Computed values

- bcc-Mo ATGB Σ3 (77-2)/(1 1 10) (tilt axis [1-10]): PBEsol + Landauer transport (remark: the same calculation in r2SCAN missed its lab check) specific resistance 0.892 fΩ m², mean electron reflection probability (incident from the (77-2) grain) 51.6 %, mean electron reflection probability (incident from the (1 1 10) grain) 53.7 %, Landauer conductance per area 0.5900 ×10¹⁵ S/m²
- the (22-41)[1-100] symmetric tilt grain boundary in hcp Ti: PBEsol + Landauer transport (remark: the same calculation in r2SCAN missed its lab check; its magnetic state is unsure) specific resistance 0.912 fΩ m², mean electron reflection probability 36.8 %, Landauer conductance per area 0.4032 ×10¹⁵ S/m²
- Σ9(5 5 11)/(1 1 13)[1-10] asymmetric tilt GB in fcc Ir: r²SCAN + Landauer transport (remark: this method missed its lab check; may not be converged) specific resistance 0.567 fΩ m², mean electron reflection probability (incident from the (5 5 11) grain) 53.1 %, mean electron reflection probability (incident from the (1 1 13) grain) 53.5 %, Landauer conductance per area 0.9395 ×10¹⁵ S/m²
- antiphase boundary on (0 0 1) with displacement vector 1/2[1 0 0] in fluorite CoSi2: LAK + Landauer transport (remark: the same calculation in r2SCAN missed its lab check on pure metals' clean boundaries) specific resistance 1.33 fΩ m², mean electron reflection probability 50.9 %, Landauer conductance per area 0.3828 ×10¹⁵ S/m²
- Σ51 (1 1 10)[1-10] symmetric tilt grain boundary in bcc W: PBEsol + SOC + Landauer transport (remark: the same calculation in r2SCAN missed its lab check) specific resistance 1.09 fΩ m², mean electron reflection probability 47.0 %, Landauer conductance per area 0.4316 ×10¹⁵ S/m²
- the Σ3 (111)[1-10] symmetric tilt grain boundary (coherent twin) in fcc Cu: r²SCAN + Landauer transport (remark: this method missed its lab check) specific resistance 0.0266 fΩ m², mean electron reflection probability 2.88 %, Landauer conductance per area 1.084 ×10¹⁵ S/m²
- the C11b MoSi2(110) / 7 atomic planes of Ti-terminated rock-salt TiN(111) / C11b MoSi2(110) junction, listed from the bottom up, matched at 3:7:3 surface cells, strained by up to 0.8%, each crystal's close-packed rows turned from the last one's by 19° then 19°: PBEsol + Landauer transport (remark: the same calculation in r2SCAN missed its lab check on sharp joins of pure metals; an idealized interface; sensitive to the cell, as the crystal has few channels) specific resistance 9.87 fΩ m², mean electron reflection probability 53.9 %, Landauer conductance per area 0.05468 ×10¹⁵ S/m²
- Ru/TiN/Ru junction in which hcp Ru(0001) electrodes sandwich 7 atomic planes of rock-salt TiN(111) with N termination, bottom layer first, near-coincidence cell with 9, 7 and 9 surface unit cells, strain no more than 1.6%, twist angles between neighbouring crystals' close-packed directions θ_1 = 19°, θ_2 = 19°: LAK + Landauer transport (remark: the same calculation in r2SCAN missed its lab check on sharp joins of pure metals; an idealized interface) specific resistance 2.12 fΩ m², mean electron reflection probability 78.4 %, Landauer conductance per area 0.3704 ×10¹⁵ S/m²
- Σ7 (312) twin boundary in B20 CoSi: r²SCAN + Landauer transport (remark: this method missed its lab check on pure metals' clean boundaries; sensitive to the cell, as the crystal has few channels; may not be converged) specific resistance 59.2 fΩ m², mean electron reflection probability 79.7 %, Landauer conductance per area 0.01346 ×10¹⁵ S/m²
- the rock-salt TiC(001) / fcc Cu(111) junction, listed from the bottom up, matched at 3:5 surface cells, strained by up to 1.3%, each crystal's close-packed rows turned from the last one's by 14°: LAK + Landauer transport (remark: the same calculation in r2SCAN missed its lab check on sharp joins of pure metals; an idealized interface) specific resistance 41.3 fΩ m², mean electron reflection probability (incident from the lower TiC) 92.5 %, mean electron reflection probability (incident from the upper Cu) 97.9 %, Landauer conductance per area 0.02303 ×10¹⁵ S/m²
- Σ25 (430)[001] symmetric tilt grain boundary in fcc Al: r²SCAN + Landauer transport (remark: this method missed its lab check) specific resistance 0.339 fΩ m², mean electron reflection probability 31.8 %, Landauer conductance per area 0.9402 ×10¹⁵ S/m²
- two Os2Al3-type Ru2Al3(110) electrodes joined by 8 O atoms per nm², sequence from the lowest layer up, close-packed atomic rows parallel to each other: LDA + Landauer transport (remark: the same calculation in r2SCAN missed its lab check on sharp joins of pure metals; an idealized interface; its magnetic state is unsure; a lower structure may exist) specific resistance 5.97 fΩ m², mean electron reflection probability 75.6 %, Landauer conductance per area 0.1267 ×10¹⁵ S/m²
- θ-CuAl2 grain boundary (asymmetric, 47°, planes (1 -1 0)/(-1 -5 2)): r²SCAN + Landauer transport (remark: this method missed its lab check on pure metals' clean boundaries) specific resistance 1.13 fΩ m², mean electron reflection probability (incident from the (1 -1 0) grain) 49.4 %, mean electron reflection probability (incident from the (-1 -5 2) grain) 52.2 %, Landauer conductance per area 0.4508 ×10¹⁵ S/m²
- Σ51 (772)[1-10] symmetric tilt grain boundary in bcc Ta: r²SCAN + Landauer transport (remark: this method missed its lab check; may depend on the cell's size) specific resistance 0.806 fΩ m², mean electron reflection probability 58.0 %, Landauer conductance per area 0.7198 ×10¹⁵ S/m²
- L12 Al3Sc(111) / C11b WSi2(110) junction, stacking from bottom to top, 4:7 coincidence cell, strain ≤ 2%, close-packed rows rotated by 10° from one crystal to the next: PBEsol + SOC + Landauer transport (remark: the same calculation in r2SCAN missed its lab check on sharp joins of pure metals; an idealized interface; sensitive to the cell, as the crystal has few channels) specific resistance 7.42 fΩ m², mean electron reflection probability (incident from the lower Al3Sc) 84.7 %, mean electron reflection probability (incident from the upper WSi2) 38.2 %, Landauer conductance per area 0.08279 ×10¹⁵ S/m²
- asymmetric 96° grain boundary (1 -13 4)/(-1 5 5) in C49 ZrSi2: r²SCAN + Landauer transport (remark: this method missed its lab check on pure metals' clean boundaries; may not be converged) specific resistance 3.32 fΩ m², mean electron reflection probability (incident from the (1 -13 4) grain) 50.6 %, mean electron reflection probability (incident from the (-1 5 5) grain) 55.6 %, Landauer conductance per area 0.1601 ×10¹⁵ S/m²
- substitutional Al on the Ir site at the 52.2° Σ75 (3 -4 0)/(2 -11 10) asymmetric grain boundary in CsCl-type IrAl, most stable configuration found, antisite areal density 2.98 nm⁻²: PBEsol + Landauer transport (remark: the same calculation in r2SCAN missed its lab check on pure metals' clean boundaries; a lower structure may exist; may not be converged) specific resistance 8.49 fΩ m², mean electron reflection probability 73.4 %, Landauer conductance per area 0.08647 ×10¹⁵ S/m²
- substitutional Ni on the Al site at the 52.2° Σ75 (3 -4 0)/(2 -11 10) asymmetric grain boundary in CsCl-type NiAl, most stable configuration found, antisite areal density 1.63 nm⁻²: PBEsol + Landauer transport (remark: the same calculation in r2SCAN missed its lab check on pure metals' clean boundaries; may depend on the cell's size; may not be converged) specific resistance 0.709 fΩ m², mean electron reflection probability (incident from the (3 -4 0) grain) 42.1 %, mean electron reflection probability (incident from the (2 -11 10) grain) 42.5 %, Landauer conductance per area 0.5965 ×10¹⁵ S/m²
- the Σ21 (541)[-111] symmetric tilt grain boundary in rock-salt TiN: r²SCAN + Landauer transport (remark: this method missed its lab check on pure metals' clean boundaries; may not be converged) specific resistance 0.797 fΩ m², mean electron reflection probability 50.3 %, Landauer conductance per area 0.6309 ×10¹⁵ S/m²
- fcc Rh(111) / Ir2Si-terminated MnP-type IrSi(101) junction, ordered bottom → top, 12:3 lateral supercell, strained ≤2.4%, close-packed directions in parallel: LAK + Landauer transport (remark: the same calculation in r2SCAN missed its lab check on sharp joins of pure metals; an idealized interface; may not be converged; a lower structure may exist) specific resistance 5.97 fΩ m², mean electron reflection probability (incident from the lower Rh) 94.7 %, mean electron reflection probability (incident from the upper IrSi) 44.8 %, Landauer conductance per area 0.1167 ×10¹⁵ S/m²
- the C54 TiSi2(001) / 7 atomic planes of N-terminated rock-salt TiN(111) / hcp Ru(0001) junction, listed from the bottom up, matched at 3:7:9 surface cells, strained by up to 2.7%, each crystal's close-packed rows turned from the last one's by 18° then 19°, with a the shortest axis and c the longest: PBEsol + Landauer transport (remark: the same calculation in r2SCAN missed its lab check on sharp joins of pure metals; an idealized interface) specific resistance 3.04 fΩ m², mean electron reflection probability (incident from the lower TiSi2) 56.5 %, mean electron reflection probability (incident from the upper Ru) 86.1 %, Landauer conductance per area 0.2348 ×10¹⁵ S/m²
- interface of hexagonal close-packed osmium (0001) with face-centered cubic iridium (111), listed bottom to top, strain ≤ 0.4%, close-packed rows parallel: PBEsol + Landauer transport (remark: the same calculation in r2SCAN missed its lab check; an idealized interface) specific resistance 0.324 fΩ m², mean electron reflection probability (incident from the lower Os) 25.3 %, mean electron reflection probability (incident from the upper Ir) 43.4 %, Landauer conductance per area 1.059 ×10¹⁵ S/m²
- (11-27)[1-100] STGB in hcp Hf: PBEsol + SOC + Landauer transport (remark: the same calculation in r2SCAN missed its lab check; may depend on the cell's size) specific resistance 2.23 fΩ m², mean electron reflection probability 56.2 %, Landauer conductance per area 0.2526 ×10¹⁵ S/m²
- asymmetric 88° grain boundary (0 -1 1)/(2 3 -1) in δ-Ni2Si: r²SCAN + Landauer transport (remark: this method missed its lab check on pure metals' clean boundaries) specific resistance 1.73 fΩ m², mean electron reflection probability (incident from the (0 -1 1) grain) 51.8 %, mean electron reflection probability (incident from the (2 3 -1) grain) 53.8 %, Landauer conductance per area 0.3055 ×10¹⁵ S/m²